First-principles data

With DFT (r2SCAN), we obtain for cubic N<sub>8</sub>Ti<sub>7</sub>W in Fm-3m a stiffness coefficient c<sub>11</sub> of 642 GPa, a stiffness coefficient c<sub>12</sub> of 143 GPa and a stiffness coefficient c<sub>44</sub> of 158 GPa.

With r2SCAN+rVV10, we obtain for tetragonal PSe<sub>2</sub>Sn<sub>3</sub> in I4/mmm a D(E<sub>F</sub>) with spin-orbit interaction of 0.35 per eV per atom.

With DFT (r2SCAN), we obtain for cubic MnRu in Pm-3m a small-sphere absorption in water over the 400–700 nm range of 11 μm²/μm³ and a small-sphere absorption in water over the 700–1350 nm range of 4.3 μm²/μm³.

Calculations on C14H12N4 in P-1 with r2SCAN+rVV10 yield an electron mass 19° off the ab-plane normal of 2.6 m_e and an electron m* at 18° relative to the a axis of 4.8 m_e.

Calculations on tetragonal Ba<sub>2</sub>Mn<sub>2</sub>S<sub>5</sub> in P4/mmm with DFT (r2SCAN) yield an average Bader volume of Ba of 26.3 Å3, an average Bader volume of Mn of 12.2 Å3 and an average Bader volume of S of 27.9 Å3.

With r2SCAN+rVV10, we obtain for orthorhombic Ag<sub>5</sub>Te<sub>4</sub>Y in Immm an electron effective mass along the a axis of 0.049 m_e, an electron effective mass m<sub>e</sub>* along the b direction of 0.13 m_e and an electron effective mass m<sub>e</sub>* along the c direction of 0.14 m_e.

Calculations on monoclinic H<sub>2</sub>MnSe<sub>2</sub> in C2/m with r2SCAN + SOC yield a magnetic anisotropy constant K of 0.94 MJ/m³, a magnetic anisotropy ΔE of 0.55 meV per magnetic atom, an anisotropy field of 6.3 T, a magnetic hardness parameter κ of 2.90, an upper bound on (BH)_max of 28 kJ/m³ and a spin magnetization μ₀M of 0.38 T.

Calculations on orthorhombic GeMg<sub>6</sub>Pb<sub>2</sub> in Immm with DFT (r2SCAN) yield an average Bader volume of Mg of 8.1 Å3, an average Bader volume of Pb of 60.7 Å3 and an average Bader volume of Ge of 53.3 Å3.

Calculations on monoclinic lithium niobate in C2/c with r2SCAN shifted to the HSE06 gap yield an absorption threshold for vertical transitions at α = 1 μm⁻¹ of 5.25 eV, a computed offset of the absorption onset above the band gap of 0.08 eV, an absorption threshold for vertical transitions at α = 10 μm⁻¹ of 5.52 eV, a direct contribution to the absorption coefficient at 589 nm of 0.00 per μm and a theoretical maximum power conversion efficiency of a 0.5 μm thick solar cell from direct absorption of 0.0 %.

Calculations on tetragonal Cs<sub>3</sub>H<sub>8</sub>Tc in I-42m with DFT (r2SCAN) yield a density of states effective mass for electrons of 2.0 m_e, a N<sub>c</sub> at 300 K of 7.3e+19 per cm³, an energy offset of the second conduction band from the first of 0.22 eV, a hole mass of 16 m_e, a density-of-states mass m<sub>d</sub>* for holes of 11 m_e and a 300 K effective density of valence-band states N<sub>V</sub> of 9e+20 per cm³.

With DFT (r2SCAN), we obtain for CaMgAu4 in C2/m a DOS(E<sub>F</sub>) of 0.32 per eV per atom.

Calculations on rhombohedral AgPd<sub>4</sub>Pt<sub>2</sub> in R-3m with DFT (r2SCAN) yield a stiffness coefficient c<sub>11</sub> of 293 GPa, a stiffness coefficient c<sub>12</sub> of 145 GPa, a stiffness coefficient c<sub>13</sub> of 138 GPa, a stiffness coefficient c<sub>33</sub> of 289 GPa, a stiffness coefficient c<sub>44</sub> of 44.0 GPa and a stiffness coefficient c<sub>14</sub> of 22.1 GPa.

Calculations on NiPd5Al2 in Pbam with DFT (r2SCAN) yield an average volume per atom of 14 Å³ per atom.

With DFT (r2SCAN), we obtain for orthorhombic O<sub>9</sub>Ta<sub>3</sub>Y in Pnma a hole effective mass along the c axis of 2.0 m_e, a hole effective mass along a of 2.4 m_e and an effective hole mass parallel to b of 2.8 m_e.

With DFT (r2SCAN), we obtain for Sr6Zn5In in Cmmm a reflectance (λ = 450 nm) of 64 %, a reflectance (λ = 550 nm) of 63 %, a reflectance (λ = 633 nm) of 62 % and a reflectance (λ = 650 nm) of 62 %.

Calculations on orthorhombic silver tricyanomethanide in Ima2 with r2SCAN+rVV10 yield a ΔE<sub>hull</sub> of 525 meV/atom, a cohesion energy of 5.54 eV atom⁻¹ and a density of 2.77 g/cm3.

With r2SCAN+U shifted to the HSE06 gap, we obtain for elpasolite F<sub>6</sub>FeK<sub>2</sub>Na a refractive index n (λ → ∞) of 1.45, an electronic part of the relative permittivity (ε<sub>el</sub>) of 2.10, a refractive index at 589 nm of 1.46, an Abbe value of 62, an absorption threshold for vertical transitions at α = 1 μm⁻¹ of 6.37 eV and a computed offset of the absorption onset above the band gap of 1.07 eV.

Calculations on monoclinic Au<sub>3</sub>Cu<sub>5</sub>Pd<sub>3</sub> in Cm with DFT (r2SCAN) yield a stiffness coefficient c<sub>46</sub> of 5.2 GPa.

Calculations on orthorhombic CaO<sub>3</sub>Pd in Cmcm with DFT (r2SCAN) yield a bulk modulus B<sub>0</sub> of 161 GPa.

Calculations on orthorhombic Au<sub>2</sub>CuSr<sub>2</sub> in Immm with DFT (r2SCAN) yield a principal EFG component V<sub>zz</sub> at the Sr site of -2.66 ×10²¹ V/m², a η<sub>Q</sub>(Sr) of 0.57, an unsigned quadrupole coupling constant (QCC) of Sr of 19.6 MHz, a highest NQR transition frequency for Sr of 3.18 MHz, a principal EFG component V<sub>zz</sub> at the Cu site of 4.75 ×10²¹ V/m² and a η<sub>Q</sub>(Cu) of 0.13.

Calculations on Hf4NiCuSb2 in Pm with DFT (r2SCAN) yield an occupation n_5s per Sb atom of 1.4, a centroid of the occupied Sb 5s PDOS (E<sub>F</sub> = 0) of -10.64 eV, an occupation n_5p per Sb atom of 3.7 and a centroid of the occupied Sb 5p PDOS (E<sub>F</sub> = 0) of -4.03 eV.

Calculations on Sc6IrAg5 in Immm with DFT (r2SCAN) yield a stiffness coefficient c<sub>44</sub> of 45.7 GPa, a stiffness coefficient c<sub>55</sub> of 23.3 GPa and a stiffness coefficient c<sub>66</sub> of 44.0 GPa.

Calculations on rhombohedral La<sub>3</sub>Pt<sub>7</sub>Rh<sub>2</sub> in R-3m with DFT (r2SCAN) yield a color coordinate L* of 82, an a* (CIELAB colour) of 1, a b* (CIELAB color) of 4 and a CIE 1976 a,b chroma of 4.

With r2SCAN + SOC, we obtain for monoclinic C<sub>14</sub>H<sub>16</sub>N<sub>6</sub>O<sub>4</sub> in P2<sub>1</sub> an E<sub>g</sub> (r2SCAN+SOC) of 3.90 eV.